At the r2SCAN+U+rVV10 level, WMnZnBr7 (No. 5) shows a heat of formation of -0.88 eV per atom.
According to r²SCAN, Be2Ta (No. 191) has a heat of formation of -0.23 eV per atom.
According to r²SCAN, La2InSn2 (Pbam) has a heat of formation of -0.76 eV per atom.
According to GGA-PBE, Ni4NbSb (No. 216) has a heat of formation of -0.10 eV per atom.
According to GGA-PBEsol, Ti4H3 (No. 220) has a heat of formation of -0.31 eV per atom.
According to r2SCAN+U, MoMn2O6 (No. 149) has a heat of formation of -1.93 eV per atom.
At the HSE level, AuNa2RbS2 (No. 15) shows a heat of formation of -0.98 eV per atom.
At the r2SCAN+rVV10 level, CsAuCl2 (Cccm) shows a heat of formation of -1.34 eV per atom.